Crystal & Functional & Remark & Energy of the surface-bond-breaking configuration relative to the lowest-energy intact configuration [eV] \\
\hline
a 4-atom Ta cluster on α-cristobalite SiO2(101) with 2.4 OSiMe3 and 2.4 OH per nm² & r²SCAN+rVV10 & this method missed its lab check; reactions weren't searched for, so a lower one may exist & -5.24 \\